DFT results

AlInN2 (100) (Pmc21) [wurtzite (11-20)] with a Sc5Ge3 (10-10) (P63/mcm) overlayer; r2SCAN+rVV10; shortest interatomic distance across the interface 2.01 Å; interface dipole -0.45 eV
ZrO2 (11-1) (P21/c) with a Pd2B (110) (Pnnm) overlayer; r2SCAN+rVV10; shortest interatomic distance across the interface 2.16 Å; interface dipole 0.29 eV
largely disordered PtZr/a-Al2O3 interface; r²SCAN (remark: a learned potential made the glass; this method failed its lab check); effective work function (EWF) 3.590 eV
crystalline HfScN2/a-HfO2 interface, interfacial oxygen 4.5 nm⁻²; r²SCAN (remark: a learned potential made the glass; this method failed its lab check); effective work function (EWF) 4.313 eV